First-principles data

PET-OMat-S+D3(BJ) (machine-learned potential) run on half-Heusler LiNZn, +0.5% [111] uniaxial strain (remark: without LO-TO splitting) finished: ω_max(Γ) = 484 cm⁻¹
HSE06 run on Be2Cd3Se5 [R3m, rhombohedral] (remark: without LO-TO splitting) finished: ω_max(Γ) = 555 cm⁻¹